DFT results

| crystal | system | theory | remark | effective coordination number averaged over Ge sites | mean Ge–ligand bond length [Å] | avg. Ge partial charge (Bader) [e] | mean change of the bond vectors well away from the dopants [Å] |
|---|---|---|---|---|---|---|---|
| a free-standing (-111) film of 6 cation layers cut from monoclinic (P21/c) Hf0.5Zr0.5O2 | Hf and Zr in alternate planes, with 2 H2O taken up on each face, doped with 1 Ge for Hf per 44 Å² cell, dopants in the second cation layer at the face with the higher vacuum level before doping | r2SCAN+rVV10 | not checked against measurements | 5.7 | 1.923 | 2.51 | 0.01 |